First-principles data

[r2SCAN+rVV10] Tl2Sc2US6 (No. 12): m*_DOS (electrons) = 4.9 m_e, effective conduction band density of states (300 K) = 2.7e+20 per cm³, gap to the next-higher conduction band in the same spin channel = 0.23 eV, valence-band hole effective mass = 11 m_e, effective hole mass for density of states calculations = 9.8 m_e, valence band effective density of states Nv at 300 K = 7.7e+20 per cm³